DFT results

[r2SCAN] Ni3VTe2Se2 [Cmm2, No. 35]: intraband plasma frequency = 1.94 eV, rms Fermi velocity ⟨v_F²⟩^(1/2) = 2.47 ×10⁵ m/s, product of resistivity and mean free path = 35.6 ×10⁻¹⁶ Ω m², minimum plasma frequency = 1.89 eV, largest principal plasma frequency = 2.04 eV, product of resistivity and electron mean free path along the most favourable axis = 34.0 ×10⁻¹⁶ Ω m²
[r2SCAN+rVV10] Rb3Mn2Se4 [C2/c, No. 15]: intraband plasma frequency = 0.84 eV, rms Fermi velocity ⟨v_F²⟩^(1/2) = 1.73 ×10⁵ m/s, product of resistivity and mean free path = 145 ×10⁻¹⁶ Ω m², minimum plasma frequency = 0.31 eV, largest principal plasma frequency = 1.39 eV, product of resistivity and electron mean free path along the most favourable axis = 62.7 ×10⁻¹⁶ Ω m²
[r2SCAN+rVV10] BaTaSe3 [P63/mmc]: intraband plasma frequency = 2.36 eV, rms Fermi velocity ⟨v_F²⟩^(1/2) = 4.74 ×10⁵ m/s, product of resistivity and mean free path = 47.4 ×10⁻¹⁶ Ω m², minimum plasma frequency = 1.61 eV, largest principal plasma frequency = 3.40 eV, product of resistivity and electron mean free path along the most favourable axis = 27.5 ×10⁻¹⁶ Ω m²
[r2SCAN] YZnGa2Al [I-4m2]: intraband plasma frequency = 4.36 eV, rms Fermi velocity ⟨v_F²⟩^(1/2) = 5.43 ×10⁵ m/s, product of resistivity and mean free path = 16.1 ×10⁻¹⁶ Ω m², minimum plasma frequency = 4.15 eV, largest principal plasma frequency = 4.74 eV, product of resistivity and electron mean free path along the most favourable axis = 12.3 ×10⁻¹⁶ Ω m²
[r2SCAN] MgZr3 [P4/mmm, No. 123]: intraband plasma frequency = 4.15 eV, rms Fermi velocity ⟨v_F²⟩^(1/2) = 3.95 ×10⁵ m/s, product of resistivity and mean free path = 12.0 ×10⁻¹⁶ Ω m², minimum plasma frequency = 3.42 eV, largest principal plasma frequency = 4.47 eV, product of resistivity and electron mean free path along the most favourable axis = 10.3 ×10⁻¹⁶ Ω m²
[r2SCAN] AgTeSe2 [I4mm, No. 107]: intraband plasma frequency = 5.88 eV, rms Fermi velocity ⟨v_F²⟩^(1/2) = 10.1 ×10⁵ m/s, product of resistivity and mean free path = 18.3 ×10⁻¹⁶ Ω m², minimum plasma frequency = 0.56 eV, largest principal plasma frequency = 7.19 eV, product of resistivity and electron mean free path along the most favourable axis = 12.3 ×10⁻¹⁶ Ω m²
[r2SCAN+rVV10] Y2GeSb [Cmcm, No. 63]: intraband plasma frequency = 2.55 eV, rms Fermi velocity ⟨v_F²⟩^(1/2) = 4.43 ×10⁵ m/s, product of resistivity and mean free path = 35.8 ×10⁻¹⁶ Ω m², minimum plasma frequency = 1.68 eV, largest principal plasma frequency = 3.35 eV, product of resistivity and electron mean free path along the most favourable axis = 19.8 ×10⁻¹⁶ Ω m²
[r2SCAN+rVV10] La5AuSe4 [Immm, No. 71]: intraband plasma frequency = 2.36 eV, rms Fermi velocity ⟨v_F²⟩^(1/2) = 3.04 ×10⁵ m/s, product of resistivity and mean free path = 30.1 ×10⁻¹⁶ Ω m², minimum plasma frequency = 1.79 eV, largest principal plasma frequency = 2.93 eV, product of resistivity and electron mean free path along the most favourable axis = 19.4 ×10⁻¹⁶ Ω m²
[r2SCAN] Nb2Co12P7 [P-6, No. 174]: intraband plasma frequency = 1.06 eV, rms Fermi velocity ⟨v_F²⟩^(1/2) = 1.10 ×10⁵ m/s, product of resistivity and mean free path = 55.6 ×10⁻¹⁶ Ω m², minimum plasma frequency = 0.88 eV, largest principal plasma frequency = 1.34 eV, product of resistivity and electron mean free path along the most favourable axis = 31.2 ×10⁻¹⁶ Ω m²
[r2SCAN] Ba2MgPt2Sn3 [Cm]: intraband plasma frequency = 3.05 eV, rms Fermi velocity ⟨v_F²⟩^(1/2) = 5.07 ×10⁵ m/s, product of resistivity and mean free path = 29.3 ×10⁻¹⁶ Ω m², minimum plasma frequency = 2.36 eV, largest principal plasma frequency = 3.97 eV, product of resistivity and electron mean free path along the most favourable axis = 17.2 ×10⁻¹⁶ Ω m²
[r2SCAN] TaNi3Zn2 [P4/mmm, No. 123]: intraband plasma frequency = 5.22 eV, rms Fermi velocity ⟨v_F²⟩^(1/2) = 5.06 ×10⁵ m/s, product of resistivity and mean free path = 10.0 ×10⁻¹⁶ Ω m², minimum plasma frequency = 5.03 eV, largest principal plasma frequency = 5.31 eV, product of resistivity and electron mean free path along the most favourable axis = 9.19 ×10⁻¹⁶ Ω m²
[r2SCAN] La2Au4SnSb [P-3m1, No. 164]: intraband plasma frequency = 3.54 eV, rms Fermi velocity ⟨v_F²⟩^(1/2) = 5.57 ×10⁵ m/s, product of resistivity and mean free path = 23.1 ×10⁻¹⁶ Ω m², minimum plasma frequency = 2.86 eV, largest principal plasma frequency = 3.84 eV, product of resistivity and electron mean free path along the most favourable axis = 19.7 ×10⁻¹⁶ Ω m²
[r2SCAN+rVV10] YSc4Sb5 [Immm, No. 71]: intraband plasma frequency = 2.60 eV, rms Fermi velocity ⟨v_F²⟩^(1/2) = 6.96 ×10⁵ m/s, product of resistivity and mean free path = 51.6 ×10⁻¹⁶ Ω m², minimum plasma frequency = 2.59 eV, largest principal plasma frequency = 2.61 eV, product of resistivity and electron mean free path along the most favourable axis = 51.3 ×10⁻¹⁶ Ω m²
[r2SCAN] A15 Nb3Ir: intraband plasma frequency = 4.15 eV, rms Fermi velocity ⟨v_F²⟩^(1/2) = 4.55 ×10⁵ m/s, product of resistivity and mean free path = 13.9 ×10⁻¹⁶ Ω m²
[r2SCAN] YAg4Si2 [Cmmm]: intraband plasma frequency = 4.99 eV, rms Fermi velocity ⟨v_F²⟩^(1/2) = 7.63 ×10⁵ m/s, product of resistivity and mean free path = 15.9 ×10⁻¹⁶ Ω m², minimum plasma frequency = 4.50 eV, largest principal plasma frequency = 5.39 eV, product of resistivity and electron mean free path along the most favourable axis = 14.1 ×10⁻¹⁶ Ω m²
[r2SCAN] 6H-perovskite Ba3InIr2O9: intraband plasma frequency = 0.51 eV, rms Fermi velocity ⟨v_F²⟩^(1/2) = 0.85 ×10⁵ m/s, product of resistivity and mean free path = 173 ×10⁻¹⁶ Ω m², minimum plasma frequency = 0.36 eV, largest principal plasma frequency = 0.56 eV, product of resistivity and electron mean free path along the most favourable axis = 137 ×10⁻¹⁶ Ω m²
[r2SCAN] Ca2IrCu2 [C2/c, No. 15]: intraband plasma frequency = 3.23 eV, rms Fermi velocity ⟨v_F²⟩^(1/2) = 4.40 ×10⁵ m/s, product of resistivity and mean free path = 22.2 ×10⁻¹⁶ Ω m², minimum plasma frequency = 2.86 eV, largest principal plasma frequency = 3.81 eV, product of resistivity and electron mean free path along the most favourable axis = 16.6 ×10⁻¹⁶ Ω m²
[r2SCAN] Ca3Mg2Ga [Cmmm]: intraband plasma frequency = 3.64 eV, rms Fermi velocity ⟨v_F²⟩^(1/2) = 4.90 ×10⁵ m/s, product of resistivity and mean free path = 19.8 ×10⁻¹⁶ Ω m², minimum plasma frequency = 3.55 eV, largest principal plasma frequency = 3.76 eV, product of resistivity and electron mean free path along the most favourable axis = 18.7 ×10⁻¹⁶ Ω m²
[r2SCAN] CaTa6Sn6 [P6/mmm, No. 191]: intraband plasma frequency = 2.71 eV, rms Fermi velocity ⟨v_F²⟩^(1/2) = 4.13 ×10⁵ m/s, product of resistivity and mean free path = 30.1 ×10⁻¹⁶ Ω m², minimum plasma frequency = 1.92 eV, largest principal plasma frequency = 3.03 eV, product of resistivity and electron mean free path along the most favourable axis = 24.8 ×10⁻¹⁶ Ω m²
[r2SCAN] Sr2Pd5Pt5 [Pmmm]: intraband plasma frequency = 4.39 eV, rms Fermi velocity ⟨v_F²⟩^(1/2) = 4.59 ×10⁵ m/s, product of resistivity and mean free path = 12.5 ×10⁻¹⁶ Ω m², minimum plasma frequency = 3.75 eV, largest principal plasma frequency = 4.85 eV, product of resistivity and electron mean free path along the most favourable axis = 9.15 ×10⁻¹⁶ Ω m²
[r2SCAN] Sr5Ca6 [Immm, No. 71]: intraband plasma frequency = 1.70 eV, rms Fermi velocity ⟨v_F²⟩^(1/2) = 2.54 ×10⁵ m/s, product of resistivity and mean free path = 49.0 ×10⁻¹⁶ Ω m², minimum plasma frequency = 1.50 eV, largest principal plasma frequency = 1.99 eV, product of resistivity and electron mean free path along the most favourable axis = 38.2 ×10⁻¹⁶ Ω m²
[r2SCAN] Zr3Pt2Ga4 [C2/m, No. 12]: intraband plasma frequency = 2.56 eV, rms Fermi velocity ⟨v_F²⟩^(1/2) = 3.42 ×10⁵ m/s, product of resistivity and mean free path = 28.8 ×10⁻¹⁶ Ω m², minimum plasma frequency = 1.91 eV, largest principal plasma frequency = 3.36 eV, product of resistivity and electron mean free path along the most favourable axis = 17.2 ×10⁻¹⁶ Ω m²
[r2SCAN+U] Am2Ti3O8 [C2/m, No. 12]: intraband plasma frequency = 0.27 eV, rms Fermi velocity ⟨v_F²⟩^(1/2) = 0.64 ×10⁵ m/s, product of resistivity and mean free path = 507 ×10⁻¹⁶ Ω m², minimum plasma frequency = 0.22 eV, largest principal plasma frequency = 0.33 eV, product of resistivity and electron mean free path along the most favourable axis = 321 ×10⁻¹⁶ Ω m²
[r2SCAN] Mo2CoNi [Pmmm, No. 47]: intraband plasma frequency = 5.13 eV, rms Fermi velocity ⟨v_F²⟩^(1/2) = 4.30 ×10⁵ m/s, product of resistivity and mean free path = 9.35 ×10⁻¹⁶ Ω m², minimum plasma frequency = 4.52 eV, largest principal plasma frequency = 5.50 eV, product of resistivity and electron mean free path along the most favourable axis = 8.48 ×10⁻¹⁶ Ω m²
[r2SCAN] MgCuZn [P-4m2]: intraband plasma frequency = 5.55 eV, rms Fermi velocity ⟨v_F²⟩^(1/2) = 8.42 ×10⁵ m/s, product of resistivity and mean free path = 14.5 ×10⁻¹⁶ Ω m², minimum plasma frequency = 5.36 eV, largest principal plasma frequency = 5.92 eV, product of resistivity and electron mean free path along the most favourable axis = 13.6 ×10⁻¹⁶ Ω m²
[r2SCAN] BaAuZn [C2/m, No. 12]: intraband plasma frequency = 3.59 eV, rms Fermi velocity ⟨v_F²⟩^(1/2) = 4.85 ×10⁵ m/s, product of resistivity and mean free path = 20.2 ×10⁻¹⁶ Ω m², minimum plasma frequency = 2.77 eV, largest principal plasma frequency = 4.16 eV, product of resistivity and electron mean free path along the most favourable axis = 16.0 ×10⁻¹⁶ Ω m²
[r2SCAN] Nb3VMo8 [Immm, No. 71]: intraband plasma frequency = 6.46 eV, rms Fermi velocity ⟨v_F²⟩^(1/2) = 7.36 ×10⁵ m/s, product of resistivity and mean free path = 9.43 ×10⁻¹⁶ Ω m², minimum plasma frequency = 6.23 eV, largest principal plasma frequency = 6.65 eV, product of resistivity and electron mean free path along the most favourable axis = 9.19 ×10⁻¹⁶ Ω m²
[r2SCAN] BaNiIn2 [Cmcm, No. 63]: intraband plasma frequency = 3.51 eV, rms Fermi velocity ⟨v_F²⟩^(1/2) = 4.82 ×10⁵ m/s, product of resistivity and mean free path = 20.2 ×10⁻¹⁶ Ω m², minimum plasma frequency = 3.03 eV, largest principal plasma frequency = 3.82 eV, product of resistivity and electron mean free path along the most favourable axis = 17.6 ×10⁻¹⁶ Ω m²
[r2SCAN] Pd6SnTe [P4/mmm, No. 123]: intraband plasma frequency = 3.75 eV, rms Fermi velocity ⟨v_F²⟩^(1/2) = 3.76 ×10⁵ m/s, product of resistivity and mean free path = 14.4 ×10⁻¹⁶ Ω m², minimum plasma frequency = 3.25 eV, largest principal plasma frequency = 3.98 eV, product of resistivity and electron mean free path along the most favourable axis = 12.6 ×10⁻¹⁶ Ω m²
[r2SCAN] Pd7Au [Fm-3m, No. 225]: intraband plasma frequency = 6.13 eV, rms Fermi velocity ⟨v_F²⟩^(1/2) = 4.21 ×10⁵ m/s, product of resistivity and mean free path = 6.94 ×10⁻¹⁶ Ω m², spin polarization of the current = -5 %
[r2SCAN] LaAuZn11 [C2/m, No. 12]: intraband plasma frequency = 5.21 eV, rms Fermi velocity ⟨v_F²⟩^(1/2) = 8.33 ×10⁵ m/s, product of resistivity and mean free path = 16.0 ×10⁻¹⁶ Ω m², minimum plasma frequency = 4.32 eV, largest principal plasma frequency = 6.22 eV, product of resistivity and electron mean free path along the most favourable axis = 12.1 ×10⁻¹⁶ Ω m²
[r2SCAN] ErMoB3 [P2_1/m, No. 11]: intraband plasma frequency = 3.45 eV, rms Fermi velocity ⟨v_F²⟩^(1/2) = 5.12 ×10⁵ m/s, product of resistivity and mean free path = 22.4 ×10⁻¹⁶ Ω m², minimum plasma frequency = 3.06 eV, largest principal plasma frequency = 4.01 eV, product of resistivity and electron mean free path along the most favourable axis = 17.6 ×10⁻¹⁶ Ω m²